CdHgMg3SSe4 [#6], biaxially strained by +2.4% in the (001) plane, cell otherwise fixed by HSE06@PBE -> calculated band gap 1.4 eV
Ge4Si3Sn [#38], (001) in-plane biaxial strain of +1.2% by GFN1-xTB (tight binding) -> calculated band gap 0.0 eV